Computed values

Si-H bond cleavage in Si(SiH3)3-H (Si cluster model) by aqueous HF, reactants plus 3 explicit H2O, etchant conc. 1 M, direct non-adduct route
functional: ωB97M-V/SMD//B3LYP-D4
remark: this method missed its lab check; the change with temperature is unreliable
Gibbs energy barrier at 80 °C (largest rise from the reactants or any minimum reached first): 115.8 kJ/mol
log10 of the Eyring rate per bond in s⁻¹ (80 °C, 1 mol/L of etchant): -4.3

aqueous cleavage of the Si-N bond of SiCl(OH)2-NHSiH3 (a cluster model of nitride with leftover Cl) by OH⁻, associative attack at 1 molar etchant, with 3 more water molecules included explicitly
functional: ωB97M-V/SMD//B3LYP-D4
remark: this method missed its lab check; the change with temperature is unreliable; a lower path may exist; ωB97M-V's Si-N barriers are far below those from measured etch rates
Gibbs energy barrier at 80 °C (largest rise from the reactants or any minimum reached first): 77.9 kJ/mol
log10 of the Eyring rate per bond in s⁻¹ (80 °C, 1 mol/L of etchant): 1.4

low-k OSG Si-O scission by OH⁻(aq) with N(CH3)4⁺(aq) (cluster model Si(CH3)3-OSiH3), with 3 extra water molecules treated explicitly, 1 mol L⁻¹ preassembled etchant, via an associative pathway
functional: ωB97M-V/SMD//B3LYP-D4
remark: this method missed its lab check; the change with temperature is unreliable
Gibbs energy barrier at 80 °C (largest rise from the reactants or any minimum reached first): 79.2 kJ/mol
log10 of the Eyring rate per bond in s⁻¹ (80 °C, 1 mol/L of preassociated etchant): 1.2

the aqueous cleavage of the Si-N bond of Si(NHSiH3)2(NH2)-NH2 (a cluster model of silicon nitride) by HF, 3 further explicit waters, etchant at 1 mol/L, associative path
functional: ωB97M-V/SMD//B3LYP-D4
remark: this method missed its lab check; the change with temperature is unreliable; ωB97M-V's Si-N barriers are far below those from measured etch rates
Gibbs energy barrier at 80 °C (largest rise from the reactants or any minimum reached first): 22.5 kJ/mol
log10 of the Eyring rate per bond in s⁻¹ (80 °C, 1 mol/L of etchant): 9.5

reaction Si(SiH3)2(OH)-SiH3 + HCl (Si-Si cleavage, aqueous, Si cluster model), reactants plus 3 explicit H2O, preformed etchant complex conc. 1 M, direct non-adduct route
functional: ωB97M-V/SMD//B3LYP-D4
remark: this method missed its lab check; the change with temperature is unreliable
Gibbs energy barrier at 80 °C (largest rise from the reactants or any minimum reached first): 129.5 kJ/mol
log10 of the Eyring rate per bond in s⁻¹ (80 °C, 1 mol/L of preassociated etchant): -6.3

breaking of the Ge-O bond in a cluster model of GeO2, GeF3-OGe(OH)3, on reaction with F⁻ in the aqueous phase, associative attack at 1 molar etchant, with 3 more water molecules included explicitly
functional: ωB97M-V/SMD//B3LYP-D4
remark: this method missed its lab check; the change with temperature is unreliable
Gibbs energy barrier at 80 °C (largest rise from the reactants or any minimum reached first): 37.1 kJ/mol
log10 of the Eyring rate per bond in s⁻¹ (80 °C, 1 mol/L of etchant): 7.4

Si-Si bond cleavage in SiH2(OH)-SiH2SiH3 (a cluster model of silicon) by HF2⁻ in aqueous solution, associative attack at 1 molar etchant, with 3 more water molecules included explicitly
functional: ωB97M-V/SMD//B3LYP-D4
remark: this method missed its lab check; the change with temperature is unreliable
Gibbs energy barrier at 80 °C (largest rise from the reactants or any minimum reached first): 63.2 kJ/mol
log10 of the Eyring rate per bond in s⁻¹ (80 °C, 1 mol/L of etchant): 3.5

Si–O bond cleavage in Si(OSiH3)2(OH)-OH (a cluster model of SiO2) by H3PO4 in aqueous solution, associative attack at 1 molar etchant, with 3 more water molecules included explicitly
functional: ωB97M-V/SMD//B3LYP-D4
remark: this method missed its lab check; the change with temperature is unreliable
Gibbs energy barrier at 80 °C (largest rise from the reactants or any minimum reached first): 73.1 kJ/mol
log10 of the Eyring rate per bond in s⁻¹ (80 °C, 1 mol/L of etchant): 2.1
Gibbs energy barrier at 160 °C (largest rise from the reactants or any minimum reached first): 90.2 kJ/mol
log10 of the Eyring rate per bond in s⁻¹ (160 °C, 1 mol/L of etchant): 2.1